Calculated properties

Within B3LYP-D4/C-PCM with 12 explicit outer waters, [OsO<sub>4</sub>(OH)]- in aqueous media (trigonal-bipyramidal geometry, singlet state) is found to have a ⟨r(Os–O<sub>oxo</sub>)⟩ of 1.724 Å, a mean Os–O(hydroxido) bond length of 2.192 Å, an average hydrogen-bond number ⟨N<sub>HB</sub>⟩ (donor: solute, acceptor: outer waters) of 0.7 and an average number of hydrogen bonds accepted from outer-sphere water molecules of 3.7.